First-principles data

At the SevenNet-l3i5 (machine-learned potential) level, Cd2SeTe (I-42d) shows an elastic tensor component C44 of 18.15 GPa, a Voigt-Reuss-Hill Poisson ratio ν_VRH of 0.349, a polycrystalline longitudinal sound velocity of 3.147 km/s, a v_t (polycrystal) of 1.515 km/s and a Debye temperature Θ_D from the average sound velocity of 158.1 K.
At the PET-MAD-S 1.6 (machine-learned potential) level, AgHg2AlTe4 (I-42m, No. 121) shows an elastic tensor component C44 of 19.44 GPa and a Voigt-Reuss-Hill Poisson ratio ν_VRH of 0.358.